Computed values

| Compound | Space group | Theory | Result |
|---|---|---|---|
| LaCuON | P4/nmm | r²SCAN | colour CIELAB (L*) 53; colour CIELAB (a*) 0.00; colour CIELAB (b*) -7; colour CIELAB (C*) 7 |
| La4IrAg | F-43m | r²SCAN | states at Fermi level with spin-orbit coupling 0.94 per eV per atom |
| thulium osmium silicide (TmOs2Si2) | I4/mmm | r²SCAN | states at the Fermi level 0.53 per eV per atom |
| lithium rhodium hydride (Li4RhH5) | I4/mmm | r²SCAN | field gradient Vzz (Li) 0.18 ×10²¹ V/m²; field gradient's asymmetry (Li) 0.06; quadrupole coupling size (Li) 0.170 MHz; highest NQR line (Li) 0.085 MHz; field gradient Vzz (Rh) -2.77 ×10²¹ V/m²; field gradient's asymmetry (Rh) 0.00 |
| potassium chromium neptunium sulfide (K2Cr2NpS6) | C2/m | r²SCAN | mean Bader charge (K) 0.82 e; mean Bader charge (Cr) 1.41 e; mean Bader charge (Np) 2.01 e; mean Bader charge (S) -1.08 e |
| ordered Hf0.2Zr0.8Co | P4/mmm | r²SCAN | elastic constant (C11) 236 GPa; elastic constant (C12) 86.6 GPa; elastic constant (C13) 86.5 GPa; elastic constant (C33) 237 GPa; elastic constant (C44) 67.8 GPa; elastic constant (C66) 68.3 GPa |
| potassium sodium tantalum telluride (K2NaTaTe4) | I-42m | r²SCAN+rVV10 | electron density of states mass 0.90 m_e; effective density of conduction states at 300 K 2.2e+19 per cm³; distance to the next conduction band 0.02 eV; hole mass 0.68 m_e; hole density of states mass 1.3 m_e; effective density of valence states at 300 K 3.6e+19 per cm³ |
| Ba-In-Sn compound Ba6InSn2 | Immm | r²SCAN | electrons per atom (filled shells, Sn 5s) 1.7; band centre from the Fermi level (filled shells, Sn 5s) -6.44 eV; electrons per atom (filled shells, Sn 5p) 4.0; band centre from the Fermi level (filled shells, Sn 5p) -1.06 eV |
| barium ruthenium oxide (Ba2RuO5) | I4mm | r²SCAN shifted to the HSE06 gap | refractive index at long wavelengths 2.08; electronic permittivity 4.35; refractive index at 589 nm 2.29; birefringence at long wavelengths 0.023; birefringence at 589 nm 0.049; onset of direct absorption at 1 per μm 2.30 eV |
| Mg2PSe | R3m | r²SCAN | electrons per atom (filled shells, P 3p) 4.6; band centre from the valence band top (filled shells, P 3p) -3.38 eV; electrons per atom (filled shells, Se 4p) 5.4; band centre from the valence band top (filled shells, Se 4p) -3.27 eV |
| holmium cobalt telluride (Ho6CoTe2) | P-62m | r²SCAN+rVV10 | plasma frequency 2.13 eV; rms Fermi velocity 2.25 ×10⁵ m/s; resistivity times mean free path 28.1 ×10⁻¹⁶ Ω m²; lowest plasma frequency 1.52 eV; highest plasma frequency 3.00 eV; resistivity times mean free path along best axis 16.6 ×10⁻¹⁶ Ω m² |
| SrGe2O5 | Cmce | r²SCAN | hole mass (along a) 0.85 m_e; hole mass (along b) 7.4 m_e; hole mass (along c) 20 m_e |
| Ba-Sc-Bi compound Ba3ScBi3 | P21/c | r²SCAN+rVV10 | volume 42 Å³/atom |
| Rb3TeSe | P-6 | HSE06 | calculated band gap 1.9 eV |
| C4H9NO4S | Pc | r²SCAN+rVV10 | electron density of states mass 3.0 m_e; effective density of conduction states at 300 K 1.3e+20 per cm³; distance to the next conduction band 0.15 eV; hole mass 2.5 m_e; hole density of states mass 2.5 m_e; effective density of valence states at 300 K 1e+20 per cm³ |
| Ag2TeO4 | Fddd | r²SCAN | volume 15 Å³/atom |
| Pt8In2As | P4/mmm | r²SCAN | mean Bader basin volume (Pt) 17.7 Å³; mean Bader basin volume (In) 12.8 Å³; mean Bader basin volume (As) 12.6 Å³ |
| thallium copper bromide (TlCu2Br8) | P-1 | r²SCAN+rVV10 | net moment 0.0 μB/atom |
| TlCoGaF6 | C2 | r²SCAN+U | calculated band gap 4.0 eV |
| scandium nickel silicide (Sc3Ni4Si4) | Immm | r²SCAN | plasma frequency 3.94 eV; rms Fermi velocity 4.18 ×10⁵ m/s; resistivity times mean free path 14.0 ×10⁻¹⁶ Ω m²; lowest plasma frequency 2.72 eV; highest plasma frequency 5.27 eV; resistivity times mean free path along best axis 7.85 ×10⁻¹⁶ Ω m² |
| La-Pd-Cu compound La3Pd4Cu2 | C2/m | r²SCAN | mean interband ε2 from 800 to 2500 nm 27 |
| platinum uranium sulfide (PtU2S4) | Fdd2 | r²SCAN | effective density of valence states at 300 K 2.1e+20 per cm³; distance to the next valence band of its spin 0.01 eV; distance to the valence top of the other spin 0.56 eV |
| lanthanum titanium iridium silicide (La2TiIr4Si3) | P-4m2 | r²SCAN | bulk modulus 170 GPa |
| lithium protactinium selenide (Li3Pa3Se8) | R-3m | r²SCAN+rVV10 | net spin moment (with spin-orbit coupling) 1.75 μB per formula unit |